| Compound | Symmetry | Method | DOS within ~0.4 eV of EF [states/eV per atom] |
|---|---|---|---|
| AuTl2 | I4/mcm, No. 140 | DFT (PBEsol) | 0.435 |